## Li4Pr3Ge4 in Immm, #71
DFT-r2SCAN results
shear modulus: 46.6 GPa
Young's modulus: 111 GPa
Poisson ratio: 0.19
density: 5.41 g/cm³
hydrostatic bulk modulus: 59.4 GPa
universal anisotropy index: 0.35